DFT results

At the HSE06 level, YMoN3 (C2/c) shows a lattice contribution to the thermal conductivity at 300 K, maximum over all directions (Boltzmann transport, HSE06) of 9.78 W/m·K.
According to Boltzmann equation in r2SCAN, with N's mass set to 28, Zr3WN6 (Cmc2_1, orthorhombic) (temperature: 300, mass of: N, mass: 28.0) has a wave-like tunneling fraction of the lattice thermal conductivity at 300 K from the Boltzmann transport equation in r2SCAN with the mass of one element altered of 9.00 %, a 4-phonon to total scattering rate ratio τ_4ph⁻¹/τ_tot⁻¹ for heat-carrying modes with one element's mass rescaled (phonon BTE, r2SCAN, 300 K) of 3.0 %, a mean free path above which phonons carry half of the heat at 300 K (Boltzmann transport equation, r²SCAN, altered mass for one element) of 31.1 nm, a lattice thermal conductivity along the a axis at 300 K from the Boltzmann transport equation in r2SCAN with the atomic mass of one element changed of 5.32 W/m·K, a κl,b (300 K, BTE, r2SCAN, mass substitution on one element) of 3.56 W/m·K and a κL along c at 300 K (r2SCAN BTE, mass of one atomic species changed) of 5.78 W/m·K.
According to HSE06, Na3LaO3 (P-31m, trigonal) has a ΔHf of -1.94 eV per atom.
At the r2SCAN level, ordered CdSe0.5S0.5 (P3m1, trigonal) shows a G of 16 GPa and a Young's modulus of 43 GPa.